Within r2SCAN on r2SCAN+rVV10 geometries, a surface Si atom (bonded to 4 O; 3.9 Å below the surface's top heavy atom) of amorphous SiO2 with 2.1 OSiMe3 and 2.1 OH per nm² (remark: one small patch, and a learned potential made the glass; the surface is metastable, as it has a lower form) is found to have a Bader charge of Si (ground state) of 3.22 e and a Bader charge of Si (with the core hole, counting its charge) of 3.48 e.

Within r2SCAN on r2SCAN+rVV10 geometries, a surface Si atom (bonded to 3 Si, and to Hf of the adsorbate; 0.2 Å below the adsorbate-free surface's top heavy atom; one of 2 alike) beside intact adsorbed HfI4 on clean (100) surface of silicon with p(2×2) ordering of buckled dimers (at a coverage of 0.85/nm²) is found to have a Bader charge of Si (ground state) of -0.19 e, a Bader charge of Si (with the core hole, counting its charge) of -1.31 e and a range of the initial-state Si 2p3/2 shifts over the like atoms (highest less lowest) of 0.05 eV.